DFT (r2SCAN) predicts that a periodically ordered alloy containing 1 Al_Ge per 16 Ge lattice sites in Ge (Fd-3m, no. 227) (charge-neutral Ge15Al cell with F-43m symmetry, sheared on the (111) plane in the [11-2] direction, remaining stresses relaxed to zero) has a length of the most stretched Ge–Ge bond at 17.5% shear strain of 2.501 Å, a length of the most stretched Ge–Ge bond at 21% shear strain of 2.512 Å, a length of the most stretched Ge–Ge bond at 24.5% shear strain of 2.522 Å, a length of the most stretched Ge–Ge bond at 28% shear strain of 2.531 Å, a length of the most stretched Ge–Ge bond at 31.5% shear strain of 2.539 Å and a length of the most stretched Ge–Ge bond at 35% shear strain of 2.549 Å.